First-principles data

When YB4 (P4/mbm) (r2SCAN lattice parameters and atomic positions) is calculated with HSE06 + Boltzmann transport with a constant mean free path (remark: the same calculation in r2SCAN missed its lab check; so anisotropic that a polycrystal's value can lie far from the mean), the ordinary Hall effect (OHE) coefficient in a weak a-axis magnetic field at 295 K (negative for electrons) is -1.84 ×10⁻¹⁰ m³/C, the ordinary Hall resistivity per unit field ρ_H/B at 295 K for weak B along c (negative for electron-like conduction) is -15.4 ×10⁻¹⁰ m³/C and the direction-averaged ordinary low-field Hall coefficient R_H at 295 K (negative for electrons) is -6.36 ×10⁻¹⁰ m³/C.
We ran r2SCAN + Boltzmann transport with a constant relaxation time on ZrPt (Cmcm) (r2SCAN cell and atomic positions, with b > c > a) (remark: this method missed its lab check on Hall coefficients for a constant mean free path; the lattice has imaginary phonons at 295 K in one or more functionals) and found that its ordinary Hall effect (OHE) coefficient in a weak a-axis magnetic field at 295 K (negative for electrons) is -3.23 ×10⁻¹⁰ m³/C, its low-field Hall coefficient R_0 for H ∥ b at T = 295 K is -3.20 ×10⁻¹⁰ m³/C, its ordinary Hall resistivity per unit field ρ_H/B at 295 K for weak B along c (negative for electron-like conduction) is -2.29 ×10⁻¹⁰ m³/C and its direction-averaged ordinary low-field Hall coefficient R_H at 295 K (negative for electrons) is -2.90 ×10⁻¹⁰ m³/C.
When Heusler Ni2VGa (r2SCAN lattice parameters and atomic positions) is calculated with HSE06 + Boltzmann transport with a constant relaxation time (remark: the same calculation in r2SCAN missed its lab check on Hall coefficients for a constant mean free path; the lattice has imaginary phonons at 295 K in one or more functionals), the ordinary R_H at 295 K (low-field limit, negative if electron-like) is 1.60 ×10⁻¹⁰ m³/C.
When LiSrGe2 (Pnma) (relaxed using the r2SCAN functional, b the shortest axis and c the longest) is calculated with HSE06 + Boltzmann transport with a constant relaxation time (remark: the same calculation in r2SCAN missed its lab check on Hall coefficients for a constant mean free path; a component's sign depends on the scattering that is assumed; so anisotropic that a polycrystal's value can lie far from the mean), the ordinary Hall effect (OHE) coefficient in a weak a-axis magnetic field at 295 K (negative for electrons) is -1.45 ×10⁻¹⁰ m³/C, the low-field Hall coefficient R_0 for H ∥ b at T = 295 K is -5.43 ×10⁻¹⁰ m³/C, the ordinary Hall resistivity per unit field ρ_H/B at 295 K for weak B along c (negative for electron-like conduction) is 2.29 ×10⁻¹⁰ m³/C and the direction-averaged ordinary low-field Hall coefficient R_H at 295 K (negative for electrons) is -1.53 ×10⁻¹⁰ m³/C.
We ran r2SCAN + Boltzmann transport with a constant mean free path on Ta5B6 (Cmmm) (r2SCAN structure, axes a < c < b) (remark: this method missed its lab check) and found that its ordinary Hall effect (OHE) coefficient in a weak a-axis magnetic field at 295 K (negative for electrons) is -5.17 ×10⁻¹⁰ m³/C, its low-field Hall coefficient R_0 for H ∥ b at T = 295 K is -2.72 ×10⁻¹⁰ m³/C, its ordinary Hall resistivity per unit field ρ_H/B at 295 K for weak B along c (negative for electron-like conduction) is -0.611 ×10⁻¹⁰ m³/C and its direction-averaged ordinary low-field Hall coefficient R_H at 295 K (negative for electrons) is -2.83 ×10⁻¹⁰ m³/C.
We ran r2SCAN + spin-orbit coupling + Boltzmann transport with a constant relaxation time on Pd3TlH (Pm-3m) (r2SCAN lattice parameters and atomic positions) (remark: the same calculation in r2SCAN missed its lab check on Hall coefficients for a constant mean free path; the mean Hall coefficient's sign depends on the scattering that is assumed) and found that its ordinary R_H at 295 K (low-field limit, negative if electron-like) is -6.75 ×10⁻¹⁰ m³/C.
We ran HSE06 + Boltzmann transport with a constant relaxation time on Ba2Nb5O9 (P4/mmm) (r2SCAN lattice parameters and atomic positions) (remark: the same calculation in r2SCAN missed its lab check on Hall coefficients for a constant mean free path; so anisotropic that a polycrystal's value can lie far from the mean) and found that its ordinary Hall effect (OHE) coefficient in a weak a-axis magnetic field at 295 K (negative for electrons) is -7.32 ×10⁻¹⁰ m³/C, its ordinary Hall resistivity per unit field ρ_H/B at 295 K for weak B along c (negative for electron-like conduction) is -2.95 ×10⁻¹⁰ m³/C and its direction-averaged ordinary low-field Hall coefficient R_H at 295 K (negative for electrons) is -5.86 ×10⁻¹⁰ m³/C.
When LiCa2Ge3 (Pnnm) (r²SCAN geometry, c < a < b setting) is calculated with HSE06 + Boltzmann transport with a constant mean free path (remark: the same calculation in r2SCAN missed its lab check; so anisotropic that a polycrystal's value can lie far from the mean; numerically unsure, as it hardly conducts in one direction), the ordinary Hall effect (OHE) coefficient in a weak a-axis magnetic field at 295 K (negative for electrons) is 0.871 ×10⁻¹⁰ m³/C, the low-field Hall coefficient R_0 for H ∥ b at T = 295 K is 13.9 ×10⁻¹⁰ m³/C, the ordinary Hall resistivity per unit field ρ_H/B at 295 K for weak B along c (negative for electron-like conduction) is 13.2 ×10⁻¹⁰ m³/C and the direction-averaged ordinary low-field Hall coefficient R_H at 295 K (negative for electrons) is 9.31 ×10⁻¹⁰ m³/C.
When Y2CuGe6 (Amm2) (relaxed using the r2SCAN functional, b the shortest axis and c the longest) is calculated with PBEsol + Boltzmann transport with a constant relaxation time (remark: the same calculation in r2SCAN missed its lab check on Hall coefficients for a constant mean free path), the ordinary Hall effect (OHE) coefficient in a weak a-axis magnetic field at 295 K (negative for electrons) is 3.17 ×10⁻¹⁰ m³/C, the low-field Hall coefficient R_0 for H ∥ b at T = 295 K is 9.29 ×10⁻¹⁰ m³/C, the ordinary Hall resistivity per unit field ρ_H/B at 295 K for weak B along c (negative for electron-like conduction) is 1.18 ×10⁻¹⁰ m³/C and the direction-averaged ordinary low-field Hall coefficient R_H at 295 K (negative for electrons) is 4.55 ×10⁻¹⁰ m³/C.
When ScCd7 (Cmcm) (r2SCAN cell and atomic positions, with b > c > a) is calculated with PBEsol + Boltzmann transport with a constant mean free path (remark: the same calculation in r2SCAN missed its lab check; the mean Hall coefficient's sign depends on the scattering that is assumed), the ordinary Hall effect (OHE) coefficient in a weak a-axis magnetic field at 295 K (negative for electrons) is 0.945 ×10⁻¹⁰ m³/C, the low-field Hall coefficient R_0 for H ∥ b at T = 295 K is -0.899 ×10⁻¹⁰ m³/C, the ordinary Hall resistivity per unit field ρ_H/B at 295 K for weak B along c (negative for electron-like conduction) is 1.26 ×10⁻¹⁰ m³/C and the direction-averaged ordinary low-field Hall coefficient R_H at 295 K (negative for electrons) is 0.436 ×10⁻¹⁰ m³/C.
We ran r2SCAN + Boltzmann transport with a constant relaxation time on BaCu6As2 (P4/mmm) (r2SCAN lattice parameters and atomic positions) (remark: this method missed its lab check on Hall coefficients for a constant mean free path) and found that its ordinary Hall effect (OHE) coefficient in a weak a-axis magnetic field at 295 K (negative for electrons) is 5.14 ×10⁻¹⁰ m³/C, its ordinary Hall resistivity per unit field ρ_H/B at 295 K for weak B along c (negative for electron-like conduction) is -4.67 ×10⁻¹⁰ m³/C and its direction-averaged ordinary low-field Hall coefficient R_H at 295 K (negative for electrons) is 1.87 ×10⁻¹⁰ m³/C.
When Li2CuSn2 (I41/amd) (r2SCAN lattice parameters and atomic positions) is calculated with HSE06 + Boltzmann transport with a constant mean free path (remark: the same calculation in r2SCAN missed its lab check), the ordinary Hall effect (OHE) coefficient in a weak a-axis magnetic field at 295 K (negative for electrons) is 6.84 ×10⁻¹⁰ m³/C, the ordinary Hall resistivity per unit field ρ_H/B at 295 K for weak B along c (negative for electron-like conduction) is 2.71 ×10⁻¹⁰ m³/C and the direction-averaged ordinary low-field Hall coefficient R_H at 295 K (negative for electrons) is 5.47 ×10⁻¹⁰ m³/C.
We ran r2SCAN + spin-orbit coupling + Boltzmann transport with a constant mean free path on YCoGe2 (Cmcm) (r²SCAN geometry, c < a < b setting) (remark: the same calculation in r2SCAN missed its lab check; so anisotropic that a polycrystal's value can lie far from the mean) and found that its ordinary Hall effect (OHE) coefficient in a weak a-axis magnetic field at 295 K (negative for electrons) is 2.95 ×10⁻¹⁰ m³/C, its low-field Hall coefficient R_0 for H ∥ b at T = 295 K is 0.458 ×10⁻¹⁰ m³/C, its ordinary Hall resistivity per unit field ρ_H/B at 295 K for weak B along c (negative for electron-like conduction) is 1.51 ×10⁻¹⁰ m³/C and its direction-averaged ordinary low-field Hall coefficient R_H at 295 K (negative for electrons) is 1.64 ×10⁻¹⁰ m³/C.
We ran r2SCAN + Boltzmann transport with a constant relaxation time on Pd3Pb2Se2 (R-3m) (r2SCAN structure) (remark: this method missed its lab check on Hall coefficients for a constant mean free path; the mean Hall coefficient's sign depends on the scattering that is assumed) and found that its ordinary Hall effect (OHE) coefficient in a weak a-axis magnetic field at 295 K (negative for electrons) is -18.5 ×10⁻¹⁰ m³/C, its ordinary Hall resistivity per unit field ρ_H/B at 295 K for weak B along c (negative for electron-like conduction) is -1.09 ×10⁻¹⁰ m³/C and its direction-averaged ordinary low-field Hall coefficient R_H at 295 K (negative for electrons) is -12.7 ×10⁻¹⁰ m³/C.
We ran r2SCAN + spin-orbit coupling + Boltzmann transport with a constant mean free path on B2 ZrOs (r2SCAN lattice parameters and atomic positions) (remark: the same calculation in r2SCAN missed its lab check) and found that its ordinary R_H at 295 K (low-field limit, negative if electron-like) is 3.19 ×10⁻¹⁰ m³/C.
We ran PBEsol + Boltzmann transport with a constant relaxation time on orthorhombic PtSi (Pnma) (relaxed using the r2SCAN functional, b the shortest axis and c the longest) (remark: the same calculation in r2SCAN missed its lab check on Hall coefficients for a constant mean free path; the lattice has imaginary phonons at 295 K in one or more functionals; the mean Hall coefficient's sign depends on the scattering that is assumed) and found that its ordinary Hall effect (OHE) coefficient in a weak a-axis magnetic field at 295 K (negative for electrons) is 2.29 ×10⁻¹⁰ m³/C, its low-field Hall coefficient R_0 for H ∥ b at T = 295 K is -3.64 ×10⁻¹⁰ m³/C, its ordinary Hall resistivity per unit field ρ_H/B at 295 K for weak B along c (negative for electron-like conduction) is 2.91 ×10⁻¹⁰ m³/C and its direction-averaged ordinary low-field Hall coefficient R_H at 295 K (negative for electrons) is 0.521 ×10⁻¹⁰ m³/C.
We ran r2SCAN + Boltzmann transport with a constant relaxation time on La3Sn7 (Cmmm) (r2SCAN cell and atomic positions, with b > c > a) (remark: this method missed its lab check on Hall coefficients for a constant mean free path) and found that its ordinary Hall effect (OHE) coefficient in a weak a-axis magnetic field at 295 K (negative for electrons) is 1.81 ×10⁻¹⁰ m³/C, its low-field Hall coefficient R_0 for H ∥ b at T = 295 K is -5.03 ×10⁻¹⁰ m³/C, its ordinary Hall resistivity per unit field ρ_H/B at 295 K for weak B along c (negative for electron-like conduction) is 11.2 ×10⁻¹⁰ m³/C and its direction-averaged ordinary low-field Hall coefficient R_H at 295 K (negative for electrons) is 2.66 ×10⁻¹⁰ m³/C.
When MgZn2-type KAu2 (r2SCAN lattice parameters and atomic positions) is calculated with LAK + Boltzmann transport with a constant mean free path (remark: the same calculation in r2SCAN missed its lab check), the ordinary Hall effect (OHE) coefficient in a weak a-axis magnetic field at 295 K (negative for electrons) is -0.756 ×10⁻¹⁰ m³/C, the ordinary Hall resistivity per unit field ρ_H/B at 295 K for weak B along c (negative for electron-like conduction) is -5.12 ×10⁻¹⁰ m³/C and the direction-averaged ordinary low-field Hall coefficient R_H at 295 K (negative for electrons) is -2.21 ×10⁻¹⁰ m³/C.
When monoclinic TaTe2 (C2/m) (structure optimized with r2SCAN, axes chosen so that a > c > b) is calculated with LAK + Boltzmann transport with a constant mean free path (remark: the same calculation in r2SCAN missed its lab check; without dispersion, so weakly bound layers or chains may lie too far apart; so anisotropic that a polycrystal's value can lie far from the mean), the direction-averaged ordinary low-field Hall coefficient R_H at 295 K (negative for electrons) is -6.36 ×10⁻¹⁰ m³/C.
We ran r2SCAN + Boltzmann transport with a constant relaxation time on Pt2Sn3 (P63/mmc) (r2SCAN lattice parameters and atomic positions) (remark: this method missed its lab check on Hall coefficients for a constant mean free path; so anisotropic that a polycrystal's value can lie far from the mean) and found that its ordinary Hall effect (OHE) coefficient in a weak a-axis magnetic field at 295 K (negative for electrons) is 2.27 ×10⁻¹⁰ m³/C, its ordinary Hall resistivity per unit field ρ_H/B at 295 K for weak B along c (negative for electron-like conduction) is 1.56 ×10⁻¹⁰ m³/C and its direction-averaged ordinary low-field Hall coefficient R_H at 295 K (negative for electrons) is 2.03 ×10⁻¹⁰ m³/C.
We ran PBEsol + Boltzmann transport with a constant relaxation time on ScPtIn (P-62m) (r2SCAN structure) (remark: the same calculation in r2SCAN missed its lab check on Hall coefficients for a constant mean free path; so anisotropic that a polycrystal's value can lie far from the mean) and found that its ordinary Hall effect (OHE) coefficient in a weak a-axis magnetic field at 295 K (negative for electrons) is 1.76 ×10⁻¹⁰ m³/C, its ordinary Hall resistivity per unit field ρ_H/B at 295 K for weak B along c (negative for electron-like conduction) is 15.5 ×10⁻¹⁰ m³/C and its direction-averaged ordinary low-field Hall coefficient R_H at 295 K (negative for electrons) is 6.33 ×10⁻¹⁰ m³/C.
We ran LAK + Boltzmann transport with a constant mean free path on MoAs2 (C2/m) (structure optimized with r2SCAN, axes chosen so that a > c > b) (remark: the same calculation in r2SCAN missed its lab check; a component's sign depends on the scattering that is assumed; so anisotropic that a polycrystal's value can lie far from the mean) and found that its direction-averaged ordinary low-field Hall coefficient R_H at 295 K (negative for electrons) is -1.33 ×10⁻¹⁰ m³/C.
When LaOsSi3 (I4mm) (r2SCAN lattice parameters and atomic positions) is calculated with LAK + Boltzmann transport with a constant relaxation time (remark: the same calculation in r2SCAN missed its lab check on Hall coefficients for a constant mean free path), the ordinary Hall effect (OHE) coefficient in a weak a-axis magnetic field at 295 K (negative for electrons) is 2.44 ×10⁻¹⁰ m³/C, the ordinary Hall resistivity per unit field ρ_H/B at 295 K for weak B along c (negative for electron-like conduction) is 2.53 ×10⁻¹⁰ m³/C and the direction-averaged ordinary low-field Hall coefficient R_H at 295 K (negative for electrons) is 2.47 ×10⁻¹⁰ m³/C.
We ran r2SCAN + spin-orbit coupling + Boltzmann transport with a constant relaxation time on AlB2-type HfB2 (P6/mmm) (r2SCAN structure) (remark: the same calculation in r2SCAN missed its lab check on Hall coefficients for a constant mean free path) and found that its ordinary Hall effect (OHE) coefficient in a weak a-axis magnetic field at 295 K (negative for electrons) is -22.3 ×10⁻¹⁰ m³/C, its ordinary Hall resistivity per unit field ρ_H/B at 295 K for weak B along c (negative for electron-like conduction) is -12.9 ×10⁻¹⁰ m³/C and its direction-averaged ordinary low-field Hall coefficient R_H at 295 K (negative for electrons) is -19.1 ×10⁻¹⁰ m³/C.